Calculated properties

According to RPBE//r2SCAN+rVV10, the etch step (*O)2SiCl2 + HCl(g) + H2O(g) → (*O)SiCl3 + *OH + H2O(g) (HCl breaking the Si-O back bond, with H2O as the proton's relay; once the site has reacted with 1 HCl) on Cl-terminated α-cristobalite SiO2(101) (4.9 Cl nm⁻²) (simulation cell of 1.63 nm²) (remark: not checked against measurements) has a co-adsorption energy of both molecules before reaction (negative if bound) of 0.04 eV, a reaction energy (from the separated reactants to the separated products) of 1.32 eV, a reaction energy (from the separated reactants to the separated products, at the best site found) of 0.29 eV and a reaction energy (from the separated reactants to the adsorbed products, before desorption) of 1.25 eV.